r2SCAN predicts that yttrium oxyborate in Cmc21 has an average net Bader charge per Y atom of 2.22 e, an average net Bader charge per B atom of 2.40 e and an average net Bader charge per O atom of -1.51 e. r2SCAN+rVV10 gives C16H16Cl2N4O6 in P-1 an average net Bader charge per C atom of 0.51 e, an average net Bader charge per H atom of 0.37 e, an average net Bader charge per O atom of -1.24 e, an average net Bader charge per N atom of -1.29 e and an average net Bader charge per Cl atom of -0.75 e. r2SCAN predicts that ScNi12B6 in R-3m has an average net Bader charge per Sc atom of 1.75 e, an average net Bader charge per Ni atom of -0.02 e and an average net Bader charge per B atom of -0.26 e. r2SCAN predicts that Mg3Zn2In in Cmmm has an average net Bader charge per Mg atom of 1.52 e, an average net Bader charge per Zn atom of -1.52 e and an average net Bader charge per In atom of -1.52 e.